Computed values

formula	case	method	remark	result
interface-adjacent H interstitial in the Al₂O₃/GaN(0001) heterostructure	amorphous Al₂O₃ side of interface 1, 5.1 Å in, GaN Ga face (0001), bonds to 1 O when q = +1, to 1 Al when q = -1	TASK	one site in one model; includes a wider rearrangement of the stack; the same calculation in HSE06 missed its lab check	ε(+1/-1) − E_VBM, GaN 2.62 eV
O vacancy with added H near the interface of SiO2 on the polar faces of GaN	0.7 Å into amorphous SiO₂ from interface 1 (Ga face, (0001), of GaN)	TASK	one site in one model; the passivant doesn't stay bonded at the defect; the same calculation in HSE06 missed its lab check	ε(+3/+1) − E_VBM, GaN 0.23 eV